Computed values

| compound | symmetry | system | functional | remark | result |
|---|---|---|---|---|---|
| gas-phase dissociative ionization e⁻ + ScCl3(SMe2) → ScCl3⁺ + Me2S + 2 e⁻ | - | - | CCSD(T)//ωB97X-D3(BJ) | not checked against measurements | thermochemical threshold energy at 0 K 12.48 eV |
| bare a-Al2O3 | - | O atom (bonded to C, and to Al of the surface) of intact adsorbed acetic acid, adsorbed at a surface density of 0.90 × 10¹⁴ per cm² | r2SCAN ΔSCF on r2SCAN+rVV10 geometries | one small patch, and a learned potential made the glass; at best metastable, as a reacted form is lower | core-level O 1s binding energy (from the vacuum level of the adsorbate-free surface, calibrated to one measured line) 539.41 eV; core-level O 1s binding-energy shift (relative to the substrate's own line) 2.53 eV; initial-state part of the O 1s shift (relative to the substrate's own line) 2.06 eV; final-state (screening) part of the O 1s shift (relative to the substrate's own line) 0.47 eV |
| Al3Ti | I4/mmm | Ti on Al's site paired with interstitial Al, lowest such form found, D022 structure | RPBE + dilute-defect thermodynamics with r2SCAN vibrations | not checked against measurements | log10 of the equilibrium concentration per lattice site at 400 °C (stoichiometric crystal) -22.2; log10 of the equilibrium concentration per lattice site at 400 °C (0.2 at.% excess Al) -26.9; log10 of the equilibrium concentration per lattice site at 400 °C (0.2 at.% excess Ti) -17.6 |
| niobium carbide (NbC) | Fm-3m, cubic | Cl interstitial, Cl_C plus the kicked-out C atom, p_Cl2 = 1 bar, competing compounds not considered | PBEsol on rescaled r2SCAN geometries | not checked against measurements; the defect's cell may have distorted, which slightly raises its energy; the small cell strains the interstitial, raising its energy | log10 of the solubility in Cl atoms per host atom (100 °C) -93.7; log10 of the solubility in Cl atoms per host atom (400 °C) -53.5; log10 of the solubility in Cl atoms per host atom (800 °C) -34.8 |
| 4H-silicon carbide | - | complex of a Sc-for-Si substitution and a H interstitial, Si site with quasi-cubic stacking, spin magnetic moments of 1 μB in the -1 charge state and 0 μB in the -2 charge state, with the -1 state in a metastable atomic configuration | HISS | one charge is never the lowest (negative U); this method missed its lab check | transition level above valence band (-1/-2) 1.53 eV; transition level below conduction band (-1/-2) 2.15 eV |
| amorphous SiO2 with 4.1 OH per nm² | - | reaction O-H* + O-SbCl2* → (O)2SbCl* + HCl (later ligand exchange; following O-H* + SbCl3 → O-SbCl2* + HCl; the grafted Sb is bonded to one O of the surface), 1.45 nm² cell | ωB97M-V//r2SCAN+rVV10 with a CCSD(T) cluster correction | not checked against measurements; one patch of a glass that a learned potential made | reaction energy (to the separated products) 0.71 eV; reaction energy (to the adsorbed products, before desorption) 0.30 eV; desorption energy of the gaseous product 0.40 eV |
| InAs (F-43m) with N on 3.12% of the As sites (5.6×10²⁰ cm⁻³) | - | periodic array of neutral dopants, at the undoped r2SCAN+rVV10 lattice, no spin-orbit coupling | TASK on r2SCAN geometries | not checked against measurements | shift on doping of the lowest level into which the conduction band edge splits -0.350 eV; spectral weight of the lowest level into which the conduction band edge splits 82 %; shift on doping of the second-lowest level into which the conduction band edge splits 0.857 eV; spectral weight of the second-lowest level into which the conduction band edge splits 12 % |
| Bi_n (n = 4) on O-precovered W(110) (½ ML O in threefold hollows, 2×1 periodicity) | - | non-reacted adsorption configuration | r2SCAN+rVV10 | this method missed its lab check; a larger cell may hold a lower, longer shape; the flat form isn't level | energy of the heaped or upright form less the flat-lying form 0.88 eV |
| zircon-type hafnium silicate | - | complex of a F-for-O substitution and Si on the Hf site, charge +1, atom: Si with 5 O at 1.70 to 1.99 Å and 1 Si at 2.55 Å, part of the defect | PBEsol ΔSCF on r2SCAN geometries | such values missed their lab check; the frozen core may make Si's shifts 10 to 20% too large | core-level Si 2p binding-energy shift (relative to the perfect crystal) 2.52 eV |
| reaction AlH3(N(CH3)3)* → AlH3* + N(CH3)3* on Al/Rh-terminated RhAl(110) precovered with 5.9 Cl per nm² | - | slab cell with a surface area of 1.01 nm² | harmonic transition-state theory on optB88-vdW//rev-vdW-DF2 | the same calculation in rev-vdW-DF2 missed its lab check on clean surfaces' barriers; the barrier may be too high, as the path starts above the reactants' lowest state; only an estimate, as no saddle converged; may be too fast, as any rise to the separated fragments isn't counted | log10 of the reaction probability per collision from the gas (300 °C, if the layer doesn't block it) 0.0 |
| amorphous In-Ga oxide (In:Ga = 1:2) | - | Ga atom (with a share of the trapped electrons; neighbours O at 1.88, 1.96 and 2.00 Å; nearest metal In at 2.77 Å; 1.57 Å from the defect) at an O vacancy holding one H (charge -1; as H on metal; the missing O was bonded to 3 Ga; nearest metals Ga at 1.6 Å, In at 2.2 Å, Ga at 2.3 Å, Ga at 2.9 Å and Ga at 3.4 Å) | HSE06 on r2SCAN geometries | such values missed their lab check; a learned potential made the glass; metals trap two of the electrons, and in HSE06 such forms are almost never as stable as charge +1 | quadrupole coupling C_Q of ⁷¹Ga 24.5 MHz; field-gradient asymmetry η 0.64 |
| titanium aluminide (TiAl) | P4/mmm, tetragonal | L1_0 structure, uniaxial compression along [110], other stresses relaxed | PBEsol | past the first instability in r2SCAN | true compressive stress (at 14% compressive strain) 35.3 GPa; true compressive stress (at 16% compressive strain) 44.7 GPa; true compressive stress (at 18% compressive strain) 55.7 GPa; true compressive stress (at 20% compressive strain) 67.3 GPa; true compressive stress (at 22% compressive strain) 81.0 GPa; true compressive stress (at 24% compressive strain) 96.7 GPa |